According to PBEsol, the pyrite palladium pernitride(001) surface [Pa-3] (film thickness 4.8 Å) has a mean distance to the nearest neighbour of 1.497 Å, a distance between the film's outermost nuclei of 3.674 Å and a shortest distance between two atoms of 1.226 Å.

At the PBEsol level, a (111)-oriented film of Tl3Sr (~8 Å thick, outermost Sr replaced by La) shows a mean distance to the nearest neighbour of 3.342 Å, a height between the outermost atoms of 5.720 Å and a distance from a replaced site to the nearest atom of the rest of the film of 3.342 Å.

At the r²SCAN level, the Sn3Pd2Y3(10-10) surface [P-62m] (film thickness 19.6 Å) shows a mean distance to the nearest neighbour of 2.882 Å, a distance between the film's outermost nuclei of 17.86 Å and a shortest distance between two atoms of 2.753 Å.

According to PBEsol, a (10-10)-oriented film of Bi2Ti6P (roughly 12 angstroms thick, using the ordered phase's crystallographic axes, outermost titanium atoms replaced by scandium) has a mean distance to the nearest neighbour of 2.578 Å, a height between the outermost atoms of 10.90 Å and a distance from a replaced site to the nearest atom of the rest of the film of 2.635 Å.

According to r²SCAN, the In3Pt2Y2(001) surface [C2/m] (film thickness 6.8 Å) has a mean distance to the nearest neighbour of 2.847 Å, a distance between the film's outermost nuclei of 6.019 Å and a shortest distance between two atoms of 2.797 Å.

According to r²SCAN, the Cu5Ni2Co(11-20) surface [R3m] (film thickness 3.7 Å) has a mean distance to the nearest neighbour of 2.380 Å, a distance between the film's outermost nuclei of 2.428 Å and a shortest distance between two atoms of 2.167 Å.

According to r²SCAN, the tetragonal Heusler CoRh2Sb(100) surface (film thickness 3.9 Å) has a mean distance to the nearest neighbour of 2.597 Å, a distance between the film's outermost nuclei of 2.493 Å and a shortest distance between two atoms of 2.573 Å.

According to HSE06, the TlLiSe2(110) surface [I-42d] (film thickness 8.4 Å) has a mean distance to the nearest neighbour of 2.531 Å, a distance between the film's outermost nuclei of 6.937 Å and a shortest distance between two atoms of 2.475 Å.

At the PBEsol level, the lanthanum tantalate(001) surface [I41/a] (film thickness 11.5 Å) shows a mean distance to the nearest neighbour of 1.962 Å, a distance between the film's outermost nuclei of 10.34 Å and a shortest distance between two atoms of 1.838 Å.

According to HSE06, the Ga2BN2P(100) surface [Imm2] (film thickness 4.8 Å) has a mean distance to the nearest neighbour of 1.726 Å, a distance between the film's outermost nuclei of 3.763 Å and a shortest distance between two atoms of 1.440 Å.

According to r²SCAN, the (110) surface of SrCaAuAl [Amm2] (6.2 Å film) has a mean distance to the nearest neighbour of 2.833 Å, a distance between the film's outermost nuclei of 4.910 Å and a shortest distance between two atoms of 2.503 Å.

According to r²SCAN, the (110) surface of Zr4PtCu [P4/mmm] (9.3 Å film) has a mean distance to the nearest neighbour of 2.764 Å, a distance between the film's outermost nuclei of 6.976 Å and a shortest distance between two atoms of 2.728 Å.